Calculated properties

bare β-Si3N4(0001), surface N atom (bonded to 2 Si, and to Hf of the adsorbate; 0.2 Å below the adsorbate-free surface's top heavy atom; one of 3 alike) beside intact adsorbed Hf(NMe2)4, coverage 0.67 per nm²; r2SCAN ΔSCF on r2SCAN+rVV10 geometries (remark: its lab check passed, but had no case like this; the surface is metastable, as it has a lower form; partly dissociated, with a bond stretched by over 18%); N 1s core-level binding energy (CLBE, from the surface's pre-adsorption vacuum level, aligned to one measured peak) 401.99 eV; binding energy offset of the nitrogen 1s photoemission peak from the substrate's own peak -0.65 eV; N 1s core-level shift excluding final-state screening, relative to the same line of the substrate -0.37 eV; final-state contribution to the N 1s core-level shift relative to the substrate peak -0.28 eV
monoclinic HfO₂(1̄11) hydroxylated to 2.3 bridged and 2.3 terminal OH groups/nm², N atom (in C8H21HfN2O; bonded to 2 C and Hf) of the adsorbed product of the step O-Hf(NEt2)3* + H2O → O-Hf(NEt2)2(OH)* + HNEt2 (earlier: Hf(NEt2)4 binds at O-H and loses NEt2 as HNEt2), θ = 0.76 nm⁻²; r2SCAN ΔSCF on r2SCAN+rVV10 geometries (remark: its lab check passed, but had no case like this; the product may have lower forms); N 1s core-level binding energy (CLBE, from the surface's pre-adsorption vacuum level, aligned to one measured peak) 402.57 eV